HSE gives Si on C's site near the interface of SiO2 on the polar faces of 4H-SiC (model 3) (3.0 Å into the 4H-SiC from interface 2, the C face, (000-1), of 4H-SiC against SiO2, at a site bonded to 4 Si) (remark: one site in one model; this method missed its lab check) a +1/0 CTL referenced to the 4H-SiC VBM of 0.39 eV, an E$_{C}$ − E(+1/0) for 4H-SiC of 2.74 eV, an E$_{t}$ − E$_{v}$ (+1/0), a-SiO$_{2}$ of 3.07 eV and a (+1/0) charge transition level below the CBM of amorphous SiO$_{2}$ of 4.40 eV.